Calculated properties

Task: estimate the r2SCAN result for CsNaTiF6 (Pbcm).
Answer: volume 16.6 Å³ per atom

Task: estimate the r2SCAN result for YMg3Pd4 (P4/mmm).
Answer: volume 17.3 Å³ per atom

Task: estimate the r2SCAN result for Ag5ZnGa2 (Immm).
Answer: volume 17.2 Å³ per atom

Q: What does r2SCAN give for PdCu2Al4 (I4/mmm)?
A: The volume is 14.7 Å³ per atom.

Q: What does r2SCAN+U give for RbMgPuBr6 (P-31c)?
A: The volume is 38.0 Å³ per atom.

Q: What does r2SCAN give for Mg6ZnGa2 (C2/m)?
A: The volume is 19.6 Å³ per atom.

Q: What does r2SCAN give for VMnFeGa (F-43m)?
A: The volume is 13.3 Å³ per atom.

Q: What does r2SCAN+rVV10 give for RbSn3Cl7 (C2/m)?
A: The volume is 28.2 Å³ per atom.

Task: estimate the r2SCAN result for YCu9Ag2 (R-3m).
Answer: volume 13.9 Å³ per atom

Q: What does r2SCAN give for RbVWO6 (P312)?
A: The volume is 15.6 Å³ per atom.

Task: estimate the r2SCAN result for Ti6IrPt5 (C2/m).
Answer: volume 15.3 Å³ per atom

Q: What does r2SCAN give for NaIrAs (P4/nmm)?
A: The volume is 19.1 Å³ per atom.

Task: estimate the r2SCAN+rVV10 result for BaBiSb (P3m1).
Answer: volume 37.7 Å³ per atom

Q: What does r2SCAN give for Zr3NbCo8 (R3m)?
A: The volume is 13.7 Å³ per atom.

Q: What does r2SCAN give for NaZnUN3 (P21/m)?
A: The volume is 14.1 Å³ per atom.

Task: estimate the r2SCAN+U result for BiNiB3O7 (Aem2).
Answer: volume 9.2 Å³ per atom

Q: What does r2SCAN give for Dy5Rh2O12 (C2/m)?
A: The volume is 13.0 Å³ per atom.

Task: estimate the r2SCAN+rVV10 result for Cs2KTl3Br6 (C2/m).
Answer: volume 37.8 Å³ per atom

Task: estimate the r2SCAN result for Sc4Ge3 (I-43d).
Answer: volume 20.1 Å³ per atom

Q: What does r2SCAN give for Y3InGa3 (C2/m)?
A: The volume is 23.4 Å³ per atom.

Q: What does r2SCAN give for La8NiCu2 (C2/m)?
A: The volume is 29.2 Å³ per atom.

Q: What does r2SCAN+U give for Mn3Ti3Sn2O16 (Cm)?
A: The volume is 11.5 Å³ per atom.

Q: What does r2SCAN give for Rb2Sb2OF10 (P21/c)?
A: The volume is 16.8 Å³ per atom.

Task: estimate the r2SCAN result for FeNi15Zn4 (P4/mmm).
Answer: volume 11.0 Å³ per atom